Simulation summary

PBE predicts that MgZn₄SeTe₄ [No. 44] has a bulk modulus K of 43 GPa. MACE-MPA-0 (machine-learned potential) predicts that Ta₃NbV₂N₆ [No. 143] has a bulk modulus K of 294 GPa. PBEsol gives Lu₄ScGaAl₂O₁₂ [No. 146] a bulk modulus K of 183 GPa. PET-OMat-S (machine-learned potential) gives Ga₄AlB₃N₄As₄ [No. 156] a bulk modulus K of 117 GPa.